Formula  Space group  Functional  Result
Mg2RhIn5  Cmcm  r²SCAN  principal component of the electric field gradient at the magnesium site 1.53 ×10²¹ V/m²; asymmetry parameter η of the Mg EFG tensor 0.51; magnitude of e²qQ/h at the Mg site 7.36 MHz; highest ν_NQR(Mg) 2.11 MHz; principal component of the electric field gradient at the rhodium site -3.71 ×10²¹ V/m²; asymmetry parameter η of the Rh EFG tensor 0.52
Ba3Fe2TiO8  Ama2  r2SCAN+U  magnetization M 0.00 Bohr magnetons per atom